Q: What does DFT (PBEsol) give for a neutral Sb vacancy in Co2Sb (P4/nmm) (24-atom cell)?
A: The mean radial displacement of the defect's first coordination shell (positive outward) is -0.080 angstrom and the maximum host-atom displacement is 0.159 angstrom.

Q: What does PBEsol+U give for the (010) surface plane of FeCuSrO₃ (Amm2) (7.9 Å thick layer)?
A: The highest spin moment of any atom is 3.603 Bohr magnetons.

Q: What does DFT (PBE) give for Sn2GeSi5 (R3m)?
A: The elastic modulus C$_{33}$ is 144.4 GPa, the elastic modulus C$_{44}$ is 42.02 GPa, the ν$_{VRH}$ is 0.209 and the empirically estimated Vickers hardness is 7.000 GPa.

Task: estimate the DFT (PBEsol) result for LiAgTaNbO$_{6}$ (R3).
Answer: ε(0) 54